Calculated properties

| formula | symmetry | system | functional | remark | result |
|---|---|---|---|---|---|
| rutile GeO2 | P42/mnm, tetragonal | Sb–vacancy defect pair (SbGe–VO), charge state +1 | r²SCAN | the vacancy's electrons may be shared out unevenly | net atomic charge from Bader analysis for one O atom 2.2 Å from the center of the defect -1.28 e; average Bader charge of 2 O atoms 2.3 Å from the defect center -1.29 e; net atomic charge from Bader analysis for one Ge atom 2.3 Å from the center of the defect 2.40 e; net atomic charge from Bader analysis for one O atom 2.4 Å from the center of the defect -1.28 e; net atomic charge from Bader analysis for one Ge atom 2.6 Å from the center of the defect 2.47 e; average Bader charge of 2 O atoms 2.7 Å from the defect center -1.28 e |
| α-quartz SiO2 | P3221 | Ga on Si's site next to interstitial K, charge 0 | r²SCAN | - | net atomic charge from Bader analysis for one O atom 1.5 Å from the center of the defect -1.52 e; net atomic charge from Bader analysis for one O atom 1.6 Å from the center of the defect -1.51 e; net atomic charge from Bader analysis for one O atom 2.5 Å from the center of the defect -1.50 e; net atomic charge from Bader analysis for one Si atom 2.8 Å from the center of the defect 3.24 e; net atomic charge from Bader analysis for one Si atom 2.9 Å from the center of the defect 3.24 e; net atomic charge from Bader analysis for one O atom 3.0 Å from the center of the defect -1.63 e |
| an extra O atom in amorphous Ni50Zr50 | - | in one cell, at the highest saddle of the easiest endless path, with nearby atoms Ni 1.92, Zr 2.05, Zr 2.09, Zr 2.45 Å away | r²SCAN | a learned potential made the glass | Bader charge on O -1.33 e; O partial volume (approx.) 6.5 Å3; largest shift in a host atom's position (one nickel atom) 0.66 angstrom |
| beta-Ga2O3 | C2/m, monoclinic | Ca–Li defect pair (CaGa–LiGa), charge -1, on the Ga site with 4 O at 1.84 to 1.87 Å and the Ga site with 6 O at 1.94 to 2.07 Å, atom: O with 1 O at 1.50 Å, 1 Li at 1.92 Å, 1 Ga at 2.01 Å and 1 Ca at 2.36 Å, 1.9 Å from the defect | r²SCAN | - | ground-state Bader charge of O -0.73 e; change in O Bader charge relative to the perfect crystal 0.57 e |
| hydroxylated α-Al2O3(0001), with 15.3 bridging OH per nm² | - | surface O atom (bonded to H and 2 Al, and to Ga of the adsorbate; 0.1 Å above the adsorbate-free surface's top heavy atom) beside the adsorbed product of the step O-H* + O-GaMe2* → (O)2GaMe* + CH4 (earlier: GaMe3 binds at O-H and loses Me as CH4), coverage 0.73 per nm² | r2SCAN on r2SCAN+rVV10 geometries | the product may have lower forms | ground-state Bader charge of O -1.43 e; Bader charge on O in the core-hole state, including the charge of the hole -0.89 e |
| baddeleyite (ZrO2) | - | F–Sr defect pair (FO–SrZr), defect charge -1, O site with CN = 3, host d(O–Zr) = 2.05–2.16 Å | r²SCAN | - | net atomic charge from Bader analysis for one O atom 2.3 Å from the center of the defect -1.35 e; average Bader charge of 2 O atoms 2.5 Å from the defect center -1.29 e; net atomic charge from Bader analysis for one Zr atom 2.8 Å from the center of the defect 2.66 e; net atomic charge from Bader analysis for one O atom 2.8 Å from the center of the defect -1.36 e; average Bader charge of 2 O atoms 3.1 Å from the defect center -1.33 e; net atomic charge from Bader analysis for one Zr atom 3.1 Å from the center of the defect 2.66 e |
| hexagonal La2O3(0001) hydroxylated to 10.0 OH groups/nm² | - | surface O atom (bonded to H and 3 La; donating an H bond to F; 0.2 Å below the adsorbate-free surface's top heavy atom) beside reacted ClF3 (split into ClF2 (on La) and F (on La)), coverage = 0.83/nm2 | r2SCAN on r2SCAN+rVV10 geometries | one of several forms of this termination; the surface is metastable, as it has a lower form; other products may be lower; a little less sure, as it converged slowly | Bader charge on O in the core-hole state, including the charge of the hole -0.85 e |
| clean GaN(10-10) | - | O atom (bonded to H and C; donating an H bond to N) of intact adsorbed HCOOH, coverage = 1.01/nm2 | r2SCAN on r2SCAN+rVV10 geometries | at best metastable, as a reacted form is lower | ground-state Bader charge of O -1.23 e; Bader charge on O in the core-hole state, including the charge of the hole -0.76 e; Bader electrons gained by the adsorbate upon core-hole creation (overestimates the charge transfer) 0.34 |